Calculated properties

| Crystal | Space group | Case | Theory | Remark | Result |
|---|---|---|---|---|---|
| LaRu₂As₂ | I4/mmm | at the r2SCAN equilibrium geometry | r²SCAN + spin-orbit coupling + Boltzmann transport with a constant mean free path | not checked against measurements | orbital MR (B ⊥ I, Bλ = 100 T nm, three-axis average) 0.43 %; orbital MR (B ⊥ I, Bλ = 1000 T nm, three-axis average) 18 %; orbital LMR at B × MFP = 100 T nm (mean of three axes) 0.18 %; orbital LMR at B × MFP = 1000 T nm (mean of three axes) 9.8 % |
| clean TiN(100) surface | - | surface N atom (bonded to 5 Ti, and to Ru of the adsorbate; 0.1 Å below the adsorbate-free surface's top heavy atom) beside intact adsorbed (benzene)(1,3-cyclohexadiene)ruthenium, surface coverage 0.86 nm⁻² | PBEsol ΔSCF on r²SCAN+rVV10 geometries | its lab check passed, but had no case like this; partly dissociated, with a bond stretched by over 18% | BE(N 1s) relative to the Fermi edge with single-line experimental calibration 397.63 eV; nitrogen 1s core-electron binding energy shift (ΔCEBE) from the same level in the substrate 0.19 eV |
| amorphous 2:1:2 indium-gallium-zinc oxide | - | O atom (of a hydroxyl; neighbours In at 2.21 Å (which has 5 O), In at 2.25 Å (6 O); H at 0.968 Å; 0.97 Å from the defect) at interstitial H (charge -1; as a hydroxyl; nearest metals In at 2.6 Å, In at 2.6 Å, Zn at 2.7 Å, Zn at 2.8 Å and Zn at 3.0 Å) | LAK ΔSCF on r²SCAN geometries | a learned potential made the glass; it may ionize in a larger cell; metals trap two of the electrons, and in HSE06 such forms are almost never as stable as charge +1; includes a lasting rearrangement of the glass; without the cell's charged background, about 0.2 eV higher per unit of positive charge | XPS chemical shift ΔE_b of the O 1s level relative to its mean in the defect-free film 1.39 eV |
| SiN(CH3)2 adsorbed on Si-terminated TaSi2(10-12) | - | - | optB88-vdW//rev-vdW-DF2 | the same calculation in rev-vdW-DF2 missed its lab check | E_form using CH₄, NH₃, SiH₄ and H₂ gases as references 0.58 eV |